Computed values

| Compound | Space group | System | Functional | Result | measured |
|---|---|---|---|---|---|
| LiNbO3-type lithium tantalate | - | - | DFT (r2SCAN) | a-axis lattice constant 5.138 Å; length of lattice vector c 13.81 Å | a = 5.154, c = 13.781 Å (single crystal, 298 K, congruent composition) |
| MgZnO2 | R-3m | In substituting for Mg, under -1.6% of biaxial strain in the (0001) plane ({111} on the underlying cubic axes), 1 in 7 | DFT (PBE) | a-axis lattice constant 2.993 Å; length of lattice vector c 15.34 Å; ⟨d⟩ from the doped site to its 6 NNs 2.205 Å; relative change in volume per atom 2.645 % | - |
| rhombohedral TaNb5N6 | R32, rhombohedral | Bi dopant on a Nb site (Bi_Nb) (site 1 of 3), 5% Bi | DFT (r2SCAN) | a-axis lattice constant 5.132 Å; length of lattice vector c 17.41 Å; ⟨d⟩ from the doped site to its 6 NNs 2.434 Å; relative change in volume per atom 1.643 % | - |
| Hf2Nb2CN3 | Pm | Bi substituting for Nb (next to 2 C and 4 N), 1 in 8 | DFT (PBEsol) | a-axis lattice constant 5.531 Å; cell parameter along the b axis 3.189 Å; length of lattice vector c 5.530 Å; ⟨d⟩ from the doped site to its 6 NNs 2.374 Å; relative change in volume per atom 3.300 % | - |